First-principles data

| formula | case | method | remark | ¹²⁵Te isotropic hyperfine coupling constant A_iso [MHz] | anisotropic ¹²⁵Te hyperfine constant b (A∥ = a + 2b) [MHz] |
|---|---|---|---|---|---|
| silicon | Te(Si)-O(i), charge +1, spin 1/2, about Cs symmetry, nucleus: Te with 4 Si at 2.58 to 2.68 Å, part of the defect, 2.68 Å from the atom with the most spin | PBEsol on HSE06 geometries | probably depends on the cell's size; the isotropic part lacks core polarization; in a test radical the isotropic part was over 25% off the all-electron value | -2370 | 7.57 |